Simulation summary

B3CHf2 (space group Imm2) by hybrid DFT (HSE06) => electronic DOS in a window of about ±0.2 eV centered on the Fermi energy 0.230 states/eV per atom
Ti6NiAl (space group Pm-3) by DFT (r2SCAN) => electronic DOS in a window of about ±0.2 eV centered on the Fermi energy 1.258 states/eV per atom
CoNb4 (space group Ibam) by DFT-PBEsol => electronic DOS in a window of about ±0.2 eV centered on the Fermi energy 1.036 states/eV per atom
Fe5Ir (space group C2/m) by r²SCAN-L => electronic DOS in a window of about ±0.2 eV centered on the Fermi energy 1.534 states/eV per atom
CoGe2PdPt2 (space group P-6m2) by hybrid DFT (HSE06) => electronic DOS in a window of about ±0.2 eV centered on the Fermi energy 0.386 states/eV per atom
ordered NiGe0.5Si0.5 (space group Pmc2_1) by DFT (r2SCAN) (remark: doubtful: the k-mesh, or the interpolation on it, may be too coarse) => electronic DOS in a window of about ±0.2 eV centered on the Fermi energy 0.280 states/eV per atom
Ge3Mg4Sr (space group P4/mmm) by PBEsol+D3(BJ) => electronic DOS in a window of about ±0.2 eV centered on the Fermi energy 0.194 states/eV per atom
BC2V6 (space group R-3), +1% (0001) biaxial strain by DFT (LDA) => electronic DOS in a window of about ±0.2 eV centered on the Fermi energy 0.891 states/eV per atom
CoHfNbSi2 (space group I-4m2) by hybrid DFT (HSE06) => electronic DOS in a window of about ±0.2 eV centered on the Fermi energy 0.844 states/eV per atom
PbZr2 (space group I4/mcm) by DFT (r2SCAN) => electronic DOS in a window of about ±0.2 eV centered on the Fermi energy 0.463 states/eV per atom
TiP-type HfAs (space group P63/mmc), +1% biaxial strain in the (0001) plane by DFT (LDA) => electronic DOS in a window of about ±0.2 eV centered on the Fermi energy 0.280 states/eV per atom, strain energy per atom 2.040 meV per atom, average in-plane normal stress (+ tensile, − compressive) 1.839 GPa
MoSi2-type MoU2 by WC => electronic DOS in a window of about ±0.2 eV centered on the Fermi energy 2.299 states/eV per atom, Fermi velocity averaged over the Fermi surface 2.175 10⁵ m/s
CeRu2As2 (space group I4/mmm), +2% biaxial strain in the (001) plane by DFT (LDA) => electronic DOS in a window of about ±0.2 eV centered on the Fermi energy 1.523 states/eV per atom, near-E_F spin polarization 45.49 %, largest single-site spin moment (m_max) 0.428 μB
PdCu2Te6 (space group P-31m), +0.5% biaxial strain in the (0001) plane by DFT (r2SCAN) => electronic DOS in a window of about ±0.2 eV centered on the Fermi energy 0.504 states/eV per atom, strain energy per atom 0.365 meV per atom, average in-plane normal stress (+ tensile, − compressive) 0.536 GPa
CuGeTm (space group P6_3mc), ε_[11-20] = +2.4%, uniaxial by DFT-PBEsol => electronic DOS in a window of about ±0.2 eV centered on the Fermi energy 2.830 states/eV per atom, near-E_F spin polarization -85.54 %, largest single-site spin moment (m_max) 1.453 μB, strain energy per atom 4.276 meV per atom, applied uniaxial stress (σ > 0 for tension) 3.036 GPa
YHfPt2 (space group P4/mmm) by HSE12s => electronic DOS in a window of about ±0.2 eV centered on the Fermi energy 0.512 states/eV per atom, Fermi velocity averaged over the Fermi surface 6.080 10⁵ m/s